Calculated properties

When MnP-type NiSi with Cu substituted on Si sites at the (011) twin boundary (solute concentration at the boundary of 1 atom/0.66 nm²) is calculated with RPBE (remark: not checked against measurements), the energy change on moving the solute from a substitutional site in bulk NiSi to the most stable segregation site is 0.10 eV.